First-principles data

Crystal	Space group	System	Functional	Remark	Result
PdPBr	P212121	-	revPBE	doubtful: it includes the strain energy of another functional's geometry	formation energy -0.11 eV per atom
PtCuAl₃	P3m1	under +2% of biaxial strain in the (0001) plane	LDA	doubtful	density of states within about 0.4 eV of the Fermi level 0.236 states/eV per atom
orthorhombic CaCl₂	Pnnm	chlorine-site sulfur, 6.25% S	PBE	-	net spin moment of the cell 1 μB; largest spin moment on one atom 0.900 μB
BiSbS₃	R3m	isolated sheet, 2 layers	PBE+D3(BJ)	-	cleavage energy 0.36 J/m²